{"formula": "GeVTe6", "sg": "C2/m, No. 12", "xc": "r2SCAN+rVV10", "computed band gap [eV]": 0.22}
{"formula": "VPt6Ga", "sg": "P4/mmm, No. 123", "xc": "r2SCAN", "mean Bader atomic volume of vanadium [Å³]": 9.0, "mean Bader atomic volume of platinum [Å³]": 16.6, "mean Bader atomic volume of gallium [Å³]": 10.5}
{"formula": "Ti2O(AsO4)2·H2O", "sg": "C2, No. 5", "xc": "r2SCAN", "electron effective mass at 14° from the c axis [mₑ]": 6.2, "m_e* at 14° from the (100) plane normal [mₑ]": 8.8, "electron effective mass along the b axis [mₑ]": 12}
{"formula": "KCaCoH6", "sg": "F-43m", "xc": "r2SCAN", "position of the highest-frequency peak in the hydrogen NQR spectrum [MHz]": 0.051}
{"formula": "KLiTiF6", "sg": "P312, No. 149", "xc": "r2SCAN", "mean Bader atomic volume of potassium [Å³]": 20.4, "mean Bader atomic volume of lithium [Å³]": 2.9, "mean Bader atomic volume of titanium [Å³]": 6.5, "mean Bader atomic volume of fluorine [Å³]": 16.1}
{"formula": "Mn(SO4)(OH)·2H2O", "sg": "P21/c, No. 14", "xc": "r2SCAN+U+rVV10 shifted to the HSE06 gap", "computed blueshift of the absorption onset from the bandgap [eV]": 0.19, "direct absorption onset at α = 10 μm⁻¹ [eV]": 4.82, "direct-transition absorption coefficient α(589 nm) [per μm]": 0.00, "ideal solar cell efficiency for a 0.5 μm thick absorber with direct absorption only [%]": 8.4}
{"formula": "K2Pd3PtSe6", "sg": "R-3m, No. 166", "xc": "r2SCAN+rVV10", "effective mass of electrons in the (001) plane [mₑ]": 0.53, "electron effective mass along the c axis [mₑ]": 0.89}
{"formula": "PtAuZn4", "sg": "C2/m, No. 12", "xc": "r2SCAN", "average net Bader charge per Pt atom [e]": -1.11, "average net Bader charge per Au atom [e]": -0.88, "average net Bader charge per Zn atom [e]": 0.50}
{"formula": "Na2BiAtO6", "sg": "P21/c, No. 14", "xc": "r2SCAN", "Bi 6s orbital occupancy per atom": 1.0, "centroid of the occupied Bi 6s PDOS (E_VBM = 0) [eV]": -9.26, "Bi 6p orbital occupancy per atom": 1.1, "centroid of the occupied Bi 6p PDOS (E_VBM = 0) [eV]": -4.60, "At 6p orbital occupancy per atom": 1.9, "centroid of the occupied At 6p PDOS (E_VBM = 0) [eV]": -5.74}
{"formula": "Sc2SiSe", "sg": "R-3m, No. 166", "xc": "r2SCAN", "PDOS(E_F) of scandium 3d orbitals per eV per atom of Sc": 0.21, "PDOS(E_F) of silicon 3p orbitals per eV per atom of Si": 0.18, "PDOS(E_F) of selenium 4p orbitals per eV per atom of Se": 0.047}
{"formula": "RbCu2ThCl8", "sg": "P-1, No. 2", "xc": "r2SCAN+U+rVV10", "mean combined spin moment of each Cu atom and the polarization it induces [μB]": 0.50}
{"formula": "AgPdO2", "sg": "Pmmm, No. 47", "xc": "r2SCAN", "colour parameter L*": 57, "a*": 6, "CIE b*": 7, "CIELAB chroma C*": 9}
{"formula": "Ti2Nb3Ge3", "sg": "Cmcm", "xc": "r2SCAN", "average net Bader charge per Ti atom [e]": 1.12, "average net Bader charge per Nb atom [e]": 0.68, "average net Bader charge per Ge atom [e]": -1.42}
{"formula": "CH3N4NaO2", "sg": "P21/c", "xc": "r2SCAN+rVV10", "m_e* [mₑ]": 7.80}
{"formula": "Ta2NbW3", "sg": "Cmmm, No. 65", "xc": "r2SCAN", "NN Nb–W separation [Å]": 2.79, "NN Ta–W separation [Å]": 2.79}
{"formula": "Sc2MgRh", "sg": "P4/mmm, No. 123", "xc": "r2SCAN", "450 nm reflectance [%]": 38, "550 nm reflectance [%]": 51, "633 nm reflectance [%]": 55, "650 nm reflectance [%]": 55}